Simulation summary

Compound, Symmetry, Functional, Result
Nb5Ga13, Cmmm, DFT-r2SCAN, unscreened plasma energy of free electrons 2.84 eV; least unscreened plasma energy over polarisations 2.06 eV; lowest plasmon 16.22 eV; sunlight absorbed by an opaque piece 51 %; daylight through a 10 nm film 21 %; width of hyperbolic range 0.00 eV
Fe3GaSn2, P6/mmm, DFT-r2SCAN, unscreened plasma energy of free electrons 2.54 eV; least unscreened plasma energy over polarisations 1.89 eV; lowest plasmon 16.02 eV; sunlight absorbed by an opaque piece 48 %; daylight through a 10 nm film 20 %; width of hyperbolic range 0.00 eV
BiScSbO6, P-31c, DFT-r2SCAN, unscreened plasma energy of free electrons 2.04 eV; least unscreened plasma energy over polarisations 1.74 eV; lowest plasmon 1.08 eV; width of clear window above plasmon 0.00 eV; sunlight absorbed by an opaque piece 78 %; daylight through a 10 nm film 70 %
BaMgZn3, P4_2/mmc, DFT-r2SCAN, unscreened plasma energy of free electrons 4.52 eV; least unscreened plasma energy over polarisations 4.37 eV; lowest plasmon 10.24 eV; plasmonic quality −ε1/ε2 at 633 nm 0.36; sunlight absorbed by an opaque piece 34 %; daylight through a 10 nm film 25 %
LaNiSn2, Cmcm, DFT-r2SCAN, unscreened plasma energy of free electrons 4.00 eV; least unscreened plasma energy over polarisations 3.39 eV; lowest plasmon 13.69 eV; sunlight absorbed by an opaque piece 48 %; daylight through a 10 nm film 29 %; width of hyperbolic range 0.00 eV
CaLa2Te3, P-3m1, r2SCAN+rVV10, unscreened plasma energy of free electrons 3.03 eV; least unscreened plasma energy over polarisations 1.53 eV; lowest plasmon 1.53 eV; width of clear window above plasmon 0.00 eV; sunlight absorbed by an opaque piece 62 %; daylight through a 10 nm film 74 %
Y3Ni2Ga4, C2/m, DFT-r2SCAN, unscreened plasma energy of free electrons 2.99 eV; least unscreened plasma energy over polarisations 2.55 eV; lowest plasmon 14.08 eV; plasmonic quality −ε1/ε2 at 633 nm 0.25; sunlight absorbed by an opaque piece 42 %; daylight through a 10 nm film 32 %
Rh2NiGa, P4/mmm, DFT-r2SCAN, unscreened plasma energy of free electrons 4.38 eV; least unscreened plasma energy over polarisations 4.14 eV; lowest plasmon 16.54 eV; plasmonic quality −ε1/ε2 at 633 nm 0.02; sunlight absorbed by an opaque piece 40 %; daylight through a 10 nm film 18 %
Sc2MoB6, P6/mmm, DFT-r2SCAN, unscreened plasma energy of free electrons 3.57 eV; least unscreened plasma energy over polarisations 3.33 eV; lowest plasmon 21.93 eV; sunlight absorbed by an opaque piece 46 %; daylight through a 10 nm film 26 %; width of hyperbolic range 0.00 eV
SrAg10Zn2, Fmmm, DFT-r2SCAN, unscreened plasma energy of free electrons 5.69 eV; least unscreened plasma energy over polarisations 5.44 eV; lowest plasmon 7.50 eV; plasmonic quality −ε1/ε2 at 633 nm 2.5; sunlight absorbed by an opaque piece 17 %; daylight through a 10 nm film 39 %
TiIrPdAl, F-43m, DFT-r2SCAN, unscreened plasma energy of free electrons 4.32 eV; lowest plasmon 17.84 eV; sunlight absorbed by an opaque piece 49 %; daylight through a 10 nm film 31 %; mean interband ε2 from 800 to 2500 nm 30
La2Cu5Al12, R-3m, DFT-r2SCAN, unscreened plasma energy of free electrons 3.77 eV; least unscreened plasma energy over polarisations 3.45 eV; lowest plasmon 14.65 eV; plasmonic quality −ε1/ε2 at 633 nm 0.59; sunlight absorbed by an opaque piece 29 %; daylight through a 10 nm film 16 %
Rh6IrPd, C2/m, DFT-r2SCAN, unscreened plasma energy of free electrons 6.89 eV; least unscreened plasma energy over polarisations 6.52 eV; lowest plasmon 8.89 eV; plasmonic quality −ε1/ε2 at 633 nm 1.1; sunlight absorbed by an opaque piece 17 %; daylight through a 10 nm film 10 %
Mn2ZrNbO8, Cmmm, r2SCAN+U, unscreened plasma energy of free electrons 2.22 eV; least unscreened plasma energy over polarisations 0.33 eV; lowest plasmon 1.53 eV; interband onset 2.05 eV; width of clear window above plasmon 0.53 eV; sunlight absorbed by an opaque piece 71 %
Ag15In4Sn, P4/mmm, DFT-r2SCAN, unscreened plasma energy of free electrons 7.58 eV; least unscreened plasma energy over polarisations 7.11 eV; plasmonic quality −ε1/ε2 at 633 nm 3.1; sunlight absorbed by an opaque piece 16 %; daylight through a 10 nm film 40 %; width of hyperbolic range 0.00 eV
SrCa2Ga2Al2, R-3m, DFT-r2SCAN, unscreened plasma energy of free electrons 3.14 eV; least unscreened plasma energy over polarisations 2.55 eV; lowest plasmon 11.86 eV; sunlight absorbed by an opaque piece 49 %; daylight through a 10 nm film 16 %; width of hyperbolic range 0.00 eV
TaWIr2, P4/mmm, DFT-r2SCAN, unscreened plasma energy of free electrons 7.45 eV; least unscreened plasma energy over polarisations 7.30 eV; lowest plasmon 14.28 eV; sunlight absorbed by an opaque piece 39 %; daylight through a 10 nm film 17 %; width of hyperbolic range 0.00 eV
Pd2PtBi4, C2/m, r2SCAN+rVV10, unscreened plasma energy of free electrons 5.40 eV; least unscreened plasma energy over polarisations 4.45 eV; lowest plasmon 15.31 eV; plasmonic quality −ε1/ε2 at 633 nm 0.77; sunlight absorbed by an opaque piece 29 %; daylight through a 10 nm film 23 %
filled skutterudite LaRu4As12, -, DFT-r2SCAN, unscreened plasma energy of free electrons 1.62 eV; lowest plasmon 18.23 eV; sunlight absorbed by an opaque piece 55 %; daylight through a 10 nm film 21 %; mean interband ε2 from 800 to 2500 nm 6.4
Ta2FeAl3, P6_3/mmc, DFT-r2SCAN, unscreened plasma energy of free electrons 2.69 eV; lowest plasmon 19.31 eV; sunlight absorbed by an opaque piece 44 %; daylight through a 10 nm film 22 %; width of hyperbolic range 0.00 eV; mean interband ε2 from 800 to 2500 nm 40
Sc5Ni2Ir, I4/mcm, DFT-r2SCAN, unscreened plasma energy of free electrons 2.13 eV; least unscreened plasma energy over polarisations 1.80 eV; lowest plasmon 12.62 eV; sunlight absorbed by an opaque piece 45 %; daylight through a 10 nm film 28 %; width of hyperbolic range 0.00 eV
Hf4C2BiSb, P-6m2, DFT-r2SCAN, unscreened plasma energy of free electrons 5.16 eV; least unscreened plasma energy over polarisations 3.13 eV; lowest plasmon 18.75 eV; plasmonic quality −ε1/ε2 at 633 nm 0.28; sunlight absorbed by an opaque piece 42 %; daylight through a 10 nm film 31 %
YZn4Si2, Cmmm, DFT-r2SCAN, unscreened plasma energy of free electrons 5.05 eV; least unscreened plasma energy over polarisations 4.46 eV; lowest plasmon 14.60 eV; plasmonic quality −ε1/ε2 at 633 nm 0.24; sunlight absorbed by an opaque piece 34 %; daylight through a 10 nm film 16 %
Ca2Pt2Sn, C2/c, DFT-r2SCAN, unscreened plasma energy of free electrons 3.53 eV; least unscreened plasma energy over polarisations 2.61 eV; lowest plasmon 11.57 eV; plasmonic quality −ε1/ε2 at 633 nm 0.00; sunlight absorbed by an opaque piece 47 %; daylight through a 10 nm film 31 %